Crystal; Space group; Case; Theory; Result
Rb4HfTe4; I-42m; -; PET-MAD-S 1.6 (machine-learned potential); formation enthalpy -1.25 eV per atom
MgNiSi; P4/nmm; Cu dopant on a Ni site, 1 of 8 replaced; r²SCAN+rVV10; DOS near EF (about ±0.4 eV) 0.462 states/eV per atom